Computed values

With PBEsol, we obtain for KCaAt3 in P63/mmc a ΔH_f of -1.45 eV atom⁻¹.
Calculations on tetragonal barium strontium nickel silicide BaSrNi₂Si₂ in P4mm, tetragonal with MACE-MPA-0 (machine-learned potential) yield a ΔH_f of -0.46 eV atom⁻¹.